DFT results

When interstitial O near the interface of amorphous HfO2 on amorphous InGa3Zn2O8 (0.0 Å into the amorphous HfO2 from interface 2, bonded to 2 O at charge +2, bonded to 2 Hf + 1 In + 1 Zn at charge -2) is calculated with TASK (remark: one site in one model; a metastable level in HSE06; includes a wider rearrangement of the stack; the defect moves or rebonds away from this site; not converged with the cell's size; the same calculation in HSE06 missed its lab check), the (0/-1) charge transition level above the VBM of amorphous InGa3Zn2O8 is 1.11 eV. We ran r2SCAN on Mo_Sr in cubic SrTiO3 (#221) and found that its net atomic charge of Mo from Bader analysis, defect charge state +1 is 1.87 e. When the aqueous equilibrium [Pt(NO3)(H2O)3]⁺ ⇌ [Pt(NO3)(OH)(H2O)2] + H⁺ (ligand, in any protonation state: nitrate) is calculated with PBE0-D3(BJ)/SMD//B3LYP-D4 with no outer waters and a literature proton hydration energy (remark: the same calculation in ωB97M-V/SMD missed its lab check; the method's mean absolute error on like measurements is 4.1 log units), the acid dissociation exponent at 25 °C is 0.5. We ran r2SCAN-D4/SMD//B3LYP-D4 on the aqueous-phase hydrolysis of the Ge-O linkage by H3O⁺ in the Ge(OH)3-OGe(OH)3 cluster representing GeO2 (4 further explicit waters, etchant at 1 mol/L, associative path) (remark: this method missed its lab check; probably too high, as the hydronium must stay beside the bond) and found that its Gibbs free energy change from the separated reactants to the product complex at 25 °C is 20.8 kJ mol⁻¹.